DFT results

Formula; Symmetry; Theory; Result; measured
Al₄NiSr; Pmma; DFT-r2SCAN; "theoretical density 3.70 g/cm3; decomposition energy ΔEd (compound minus competing phases) 15 meV/atom; E_coh 3.89 eV/atom; density of states at the Fermi energy 0.27 per eV per atom"; -
Al2SeS2; I41md; DFT-r2SCAN; "theoretical density 2.66 g/cm3; decomposition energy ΔEd (compound minus competing phases) -2 meV/atom; E_coh 4.29 eV/atom"; -
CdGeO3 ilmenite; R-3; DFT-r2SCAN; "theoretical density 6.83 g/cm3; decomposition energy ΔEd (compound minus competing phases) 12 meV/atom; E_coh 4.33 eV/atom"; CdGeO3 (diopside type, C2/c): density = 5.7 g/cm³ (direct density measurement)
MgRh2Sb; Fm-3m; r²SCAN+rVV10; "theoretical density 9.40 g/cm3; E_coh 4.61 eV/atom; density of states at the Fermi energy 0.543 per eV per atom"; -
InNi₂Sc₂; P4/mbm; DFT-r2SCAN; "theoretical density 6.33 g/cm3; decomposition energy ΔEd (compound minus competing phases) 14 meV/atom; E_coh 4.48 eV/atom; density of states at the Fermi energy 0.53 per eV per atom"; -
CsIO₆Sn; P312; r²SCAN+rVV10; "theoretical density 4.84 g/cm3; decomposition energy ΔEd (compound minus competing phases) 46 meV/atom; E_coh 3.73 eV/atom"; -
RuTe₃V; P2₁/m; r²SCAN+rVV10; "theoretical density 7.00 g/cm3; decomposition energy ΔEd (compound minus competing phases) 258 meV/atom; E_coh 4.07 eV/atom; density of states at the Fermi energy 0.25 per eV per atom"; -
AgTa2Te4; Pm; DFT-r2SCAN; "theoretical density 8.85 g/cm3; decomposition energy ΔEd (compound minus competing phases) 21 meV/atom; E_coh 4.32 eV/atom; density of states at the Fermi energy 0.40 per eV per atom"; -